First-principles data

- VSnSb [Fddd]: r2SCAN B0 73 GPa
- KNa4SnSb3 [P21/c]: r2SCAN+rVV10 conduction-band effective mass 0.75 m_0